W diffusion along the coincidence interface of Ir(111) with Si-terminated 3C-SiC(111), matched at 4:3 surface cells, rotated by 30°, SiC strained by 1.9% and 1.9% / DFT-PBEsol (remark: the same calculation in r2SCAN missed its lab check; an idealized interface) / activation energy for migration of the W–vacancy pair on Ir sites along [-101] 3.27 eV / activation energy for migration of the W–vacancy pair on Ir sites along [1-21] 3.27 eV